Calculated properties

(110)-oriented PbAuTh surface (F-43m, #216) by DFT (r2SCAN) → workfunction 3.89 eV
(110)-oriented L21 GaPd₂Sc surface by DFT (PBE) → workfunction 4.01 eV
(20-1)-oriented niobium diphosphide surface (C2/m, #12) by DFT (r2SCAN) → workfunction 5.08 eV
(0001)-oriented Rh₁₁Ac₂La₂Ba₂ surface (P-3m1, #164) by DFT (PBE) → workfunction 1.70 eV
Ba2GeSi (Pmmn), (001) surface by DFT (PBE) → workfunction 1.73 eV
(0001)-oriented NiSi₃As surface (P-3m1, #164), spin-restricted by DFT (r2SCAN) → workfunction 5.22 eV
(111)-oriented thallium monoselenide surface (Fm-3m, #225) by DFT (PBE) → workfunction 4.12 eV
(001)-oriented YAsSe surface (P4/nmm, #129) by r²SCAN+rVV10 → workfunction 5.86 eV
(001)-oriented Ti₄Sb₂H surface (I4/mmm, #139) by r²SCAN+rVV10 → workfunction 3.49 eV
(211)-oriented B2 rhodium aluminide surface by DFT (r2SCAN) → workfunction 4.43 eV
(100)-oriented AcTe surface (Fm-3m, #225) by DFT (r2SCAN) → workfunction 2.55 eV
(010)-oriented InMo₂Ta₇ surface (Cmcm, #63) by r²SCAN+rVV10 → workfunction 3.71 eV